* HfRh₄In₂Si in P4/mmm, +2% (001) biaxial strain, out-of-plane dimension fixed: DFT (r2SCAN) nearest-neighbor distance averaged over all atoms 2.731 angstrom, shortest Hf nearest-neighbour distance 2.858 angstrom, longest Hf bond length in the first coordination shell 3.085 angstrom
* CdMnTe₂ in R3m: DFT (r2SCAN) (remark: not the ground state) E_form -0.57 eV per atom
* CaPuO₄ in R3̄m: DFT (PBEsol) (remark: without LO-TO splitting) highest Γ-point phonon frequency 646 1/cm
* CsCl-type ScAu: DFT-LDA bulk modulus B 129 GPa
* In₂AlP₂As in P3m1, +1.6% (0001) biaxial strain, out-of-plane dimension fixed: DFT (PBEsol) theoretical min. direct gap 0.444 eV
* Sn₃SSe₃Te₂ in P3m1: HSE06+D3(BJ) theoretical band gap Eg 0.00 eV
* MgCd2Zn3Te6 in Cm: GW (G₀W₀@r²SCAN) theoretical band gap Eg 2.08 eV
* NbW3Se7Te in P3m1: OFR2 (remark: doubtful: it includes the strain energy of another functional's geometry) E_form -0.61 eV per atom
* Mg3ZnIn2P2N8 in P1: optB86b-vdW theoretical band gap Eg 1.85 eV
* BaMgO2 in P4/mmm: DFT (PBEsol) E_form -2.09 eV per atom
* β-Al2TiO5 in Cmcm, +2% uniaxial strain along [001], other dimensions held: vdW-DF2 directional harmonic mean hole mass ⟨1/mh*⟩⁻¹ 1.116 m0
* W₂MoS₂Se₂Te₂ in P3m1: rev-vdW-DF2 reflectivity R(λ = 589 nm) 40.42 %, n(589 nm) 4.284, imaginary part of the refractive index at 589 nm 0.917, n(193 nm) 1.752, imaginary part of the refractive index at 193 nm 2.060
* Sc₄In₃N₇ in I4/mmm: WC me* 0.29 m0
* CaCu₂Se₂ in P3̄m1: hybrid DFT (HSE06) E_form -1.04 eV per atom
* Mn₂NiMg₃ in P4/mmm: WC DOS near EF (about ±0.2 eV) 0.748 states/eV per atom, electron spin polarization in an energy window around EF -56.49 %, highest spin moment of any atom 3.215 Bohr magnetons
* Sr₂HgPAs in Cmc2₁: PBEsol+D3 (remark: doubtful: it includes the strain energy of another functional's geometry) E_form -0.92 eV per atom
* Nb₃W₄Mo in I4/mmm, at 10 GPa: PET-OMAD-S (machine-learned potential) volume per atom 15.6 Å³/atom
* ordered Hg₀.₂₅Zn₀.₇₅S in P3m1: TASK me* 0.24 m0
* NaLuTe₂ in R3̄m: hybrid DFT (HSE06) me* 0.42 m0
* HfZr₂Ni₄Ge₄ in Immm: DFT-LDA (remark: doubtful: it includes the strain energy of another functional's geometry) E_form -0.78 eV per atom
* W₃CrO₁₂ in Cm, at 20 GPa: rev-vdW-DF2 (remark: doubtful) me* 1.19 m0
* Nb2Ni in Cmmm, Amm2 order: optB86b-vdW DOS near EF (about ±0.4 eV) 1.106 states/eV per atom
* C₆H₁₈B₃Cl₆N₃Ge₃ in R3c: r²SCAN+D3(BJ) me* 0.99 m0
* ErZrCo2 in Fm-3m: DFT (PBEsol) ρ 9.645 g/cm³, nearest-neighbor distance averaged over all atoms 2.761 angstrom, a 6.376 angstrom
* VGaO₃ in R3c: v2-sregTM magnetization M 0.40 Bohr magnetons per atom
* CaGeAs2O8 in C2/m: hybrid DFT (HSE06) theoretical min. direct gap 4.844 eV
* Pb₃ZnSe₄ in R3̄m: optB88-vdW (remark: doubtful: it includes the strain energy of another functional's geometry) E_form -0.58 eV per atom
* In₃GaN₃Sb in P3m1, ε_[0001] = +1.5%, uniaxial: GFN1-xTB (tight binding) (remark: doubtful: this method may have relaxed the cell to another structure than the given one) strain energy Es 1.893 meV atom⁻¹, tension-positive uniaxial stress 2.230 GPa
* Pt₇Pd₂ in P6̄2m: hybrid DFT (HSE06) volume per atom 15.2 Å³/atom
* SrIr2SiGe in I4mm: DFT (r2SCAN) volume per atom 18.5 Å³/atom
* MnFe₈Co₃Ni₄ in P4mm: hybrid DFT (HSE06) DOS near EF (about ±0.4 eV) 0.453 states/eV per atom, electron spin polarization in an energy window around EF -57.92 %, highest spin moment of any atom 3.435 Bohr magnetons
* NbV₂Se₄Te₂ in P3m1, lattice fixed to that of NbMo₂Se₄Te₂: PBEsol+DMFT theoretical band gap Eg 0.00 eV